Computed values

Formula	Method	Remark	Result
the reaction cyclo[C(CH2CH3)CH2CH2CH2CH]* → cyclo[C(CH2CH3)CH2CH2CHCH]* + H* on Ru(10-11)	rev-vdW-DF2	this method missed its lab check	activation barrier relative to the adsorbed reactant 0.22 eV; apparent activation energy relative to the gas-phase reactant -1.50 eV
C$_{2}$H$_{5}$* dissociation to C$_{2}$H$_{4}$* + H* at the (110) surface of molybdenum	optB88-vdW//rev-vdW-DF2	the same calculation in rev-vdW-DF2 missed its lab check	activation barrier relative to the adsorbed reactant 0.34 eV